Computed values

Q: What does r²SCAN+U+rVV10, harmonic give for CuLiO₂ (space group P2₁/c)?
A: The mean phonon wavenumber at the r²SCAN+U level is 376 cm-1, the highest r2SCAN+U phonon frequency is 704 cm-1, the E_ZPE (r²SCAN+U) is 70.0 meV/atom and the ρc_v (298 K, harmonic approximation, r2SCAN+U with dispersion correction) is 3.54 MJ/(m³·K).